MgCd2Tl (Fm-3m, No. 225) | r²SCAN | density: 7.78 g/cm³ | energy above competing phases: 154 meV/atom | cohesive energy: 1.38 eV/atom | states at Fermi level: 0.47 per eV per atom
(NH4)2S4 (P21212, No. 18) | r²SCAN+rVV10 | density: 1.36 g/cm³ | energy above competing phases: 38 meV/atom | cohesive energy: 3.16 eV/atom
SrPa2O6 (P63/mcm, No. 193) | r²SCAN | density: 6.74 g/cm³ | cohesive energy: 7.17 eV/atom
AlSbO3 (P-31c, No. 163) | r²SCAN+rVV10 | density: 4.70 g/cm³ | energy above competing phases: 1 meV/atom | cohesive energy: 5.43 eV/atom
KFeWO5 (P321, No. 150) | r²SCAN+U | density: 5.21 g/cm³ | energy above competing phases: 142 meV/atom
Zn2Si2BN5 (P21, No. 4) | r²SCAN | density: 4.80 g/cm³ | energy above competing phases: 144 meV/atom | cohesive energy: 5.15 eV/atom
CoFe3O6 (Cm) | r²SCAN | density: 4.98 g/cm³ | energy above competing phases: 62 meV/atom | cohesive energy: 5.11 eV/atom
HfNb2B4 (Immm, No. 71) | r²SCAN | density: 8.99 g/cm³ | energy above competing phases: 12 meV/atom | cohesive energy: 7.22 eV/atom | states at Fermi level: 0.14 per eV per atom
TiH2(BH4) (Pban) | PBE | density: 2.18 g/cm³ | energy above competing phases: 196 meV/atom | cohesive energy: 3.24 eV/atom | states at Fermi level: 0.29 per eV per atom
molybdenum(IV) telluride (P31m, No. 157) | r²SCAN+D4 | density: 7.42 g/cm³ | energy above competing phases: 138 meV/atom | states at Fermi level: 0.21 per eV per atom [observed: MoTe2 (P63/mmc): density 7.78 g/cm³]
Hf2CCl2 (P-3m1, No. 164) | HSE06+D3 | density: 8.53 g/cm³
Mn3WO6 (R3, No. 146) | PBE | density: 6.43 g/cm³ | energy above competing phases: 62 meV/atom | cohesive energy: 5.57 eV/atom
Pt2RhO4 (P42/mmc) | r²SCAN | density: 10.69 g/cm³ | cohesive energy: 4.64 eV/atom | states at Fermi level: 0.571 per eV per atom
Cs5AuSn4 (I-4) | PBE | density: 4.34 g/cm³ | energy above competing phases: 26 meV/atom | cohesive energy: 2.23 eV/atom
UCo (Pmma, No. 51) | r²SCAN | density: 15.52 g/cm³ | cohesive energy: 5.17 eV/atom | states at Fermi level: 1.172 per eV per atom [observed: UCo (body-centered cubic, I213): density 15.37 g/cm³]
TiNiAl (P-62m, No. 189) | r²SCAN | density: 5.33 g/cm³ | energy above competing phases: -6 meV/atom | cohesive energy: 4.89 eV/atom | states at Fermi level: 0.52 per eV per atom
Li3Zn2B2O5(BO3) (Cm, No. 8) | r²SCAN | density: 3.34 g/cm³ | cohesive energy: 5.35 eV/atom
Ba2NiF6 (I4/mmm, No. 139) | r²SCAN | density: 5.56 g/cm³ | energy above competing phases: -1 meV/atom | cohesive energy: 5.11 eV/atom
Ag2MgGeS4 (I-42m) | r²SCAN | density: 4.09 g/cm³ | energy above competing phases: 23 meV/atom | cohesive energy: 3.53 eV/atom
PdSeS (P212121) | r²SCAN+rVV10 | density: 5.86 g/cm³ | energy above competing phases: 14 meV/atom | cohesive energy: 3.73 eV/atom
La3EuO4Se2 (Pm, No. 6) | r²SCAN | density: 6.46 g/cm³ | energy above competing phases: 13 meV/atom | cohesive energy: 6.27 eV/atom | states at Fermi level: 0.52 per eV per atom
Dy(OH)3 (P63/m) | r²SCAN | density: 4.06 g/cm³ | energy above competing phases: 114 meV/atom [observed: Dy(OH)3 (hexagonal, P63/m): density 5780 kg/m³]
Rh3Sn (Pmmn, No. 59) | PBE | density: 11.44 g/cm³ | cohesive energy: 5.31 eV/atom | states at Fermi level: 1.12 per eV per atom
CaCoIn2 (Cmcm, No. 63), spin-paired calculation | r²SCAN | density: 6.41 g/cm³ | cohesive energy: 3.08 eV/atom | states at Fermi level: 0.75 per eV per atom